DFT results

According to MACE-MPA-0 (machine-learned potential), Sn substituting for As (next to 1 Al, 1 Ga and 2 In) in InGaAlAs3 [C2] (1 in 18) has a substitution energy of 1.18 eV.
According to PBEsol, V substituting for Ti in TiAlN [I-4m2] (1 in 10) has a substitution energy of 0.56 eV.